Crystal, Symmetry, Theory, Result, experiment
LaFeO4, "I4_1/amd, #141", r2SCAN+U, density 4.76 g/cm³; energy above competing phases 203 meV/atom, -
β-ZrNI, -, r2SCAN+rVV10, density 6.10 g/cm³; energy above competing phases 14 meV/atom; cohesive energy 5.73 eV/atom, "ZrNI (FeOCl type, Pmmn): density 5.31 g/cm³ (X-ray density, X-ray powder diffraction)"
Mn2RuPd6Pt3, P-3m1, r2SCAN, density 13.31 g/cm³; energy above competing phases 47 meV/atom; cohesive energy 4.79 eV/atom; states at Fermi level 0.72 per eV per atom, -
ScHI, "R-3m, #166", vdW-DF3-opt2, density 4.85 g/cm³; energy above competing phases -7 meV/atom; states at Fermi level 0.16 per eV per atom, -
Ba2Au3P2I, R-3m, PBE, density 7.59 g/cm³; energy above competing phases 18 meV/atom; cohesive energy 3.52 eV/atom, -
LaIr2P2, "P4/nmm, #129", r2SCAN, density 11.43 g/cm³; cohesive energy 6.12 eV/atom; states at Fermi level 0.37 per eV per atom, -
Ta2WB4, "Immm, #71", PBE, density 13.66 g/cm³; energy above competing phases 98 meV/atom; cohesive energy 7.64 eV/atom; states at Fermi level 0.32 per eV per atom, -
GdCo4B4, "P4_2/nmc, #137", PBE, density 8.21 g/cm³; energy above competing phases 27 meV/atom; cohesive energy 5.90 eV/atom; states at Fermi level 0.70 per eV per atom, -
Y3Au3Ga8, "Immm, #71", r2SCAN, density 8.99 g/cm³; energy above competing phases 42 meV/atom; cohesive energy 3.84 eV/atom; states at Fermi level 0.25 per eV per atom, -
FrCeV2O7, R3m, r2SCAN, density 4.05 g/cm³; energy above competing phases 43 meV/atom; states at Fermi level 0.52 per eV per atom, -
MnPt, "I4_1/amd, #141", PBE, density 14.18 g/cm³; energy above competing phases 86 meV/atom; cohesive energy 5.10 eV/atom; states at Fermi level 0.43 per eV per atom, -
CdVO3, "Pnma, #62", r2SCAN+U, density 5.22 g/cm³; energy above competing phases -14 meV/atom, -
RbYO2, "R-3m, #166", r2SCAN+rVV10, density 5.08 g/cm³; energy above competing phases -133 meV/atom; cohesive energy 5.74 eV/atom, -
NaBa2Sb, "Fm-3m, #225", r2SCAN+rVV10, density 4.55 g/cm³; energy above competing phases 145 meV/atom; cohesive energy 2.80 eV/atom; states at Fermi level 0.50 per eV per atom, -
NaZn2AlS4, "I-4, #82", r2SCAN, density 3.04 g/cm³; energy above competing phases 72 meV/atom; cohesive energy 3.56 eV/atom, -
TlOF, "Pnma, #62", r2SCAN, density 9.86 g/cm³; cohesive energy 3.33 eV/atom, "TlOF (cubic, I213): density 9.9 g/cm³"